Compound, Space group, Theory, Bulk modulus [GPa]
In₂SiO₄F₂, #62, r²SCAN, 145